DFT results

CdSiN2 in Pna21
functional: HSE06
calculated bandgap energy: 2.9 eV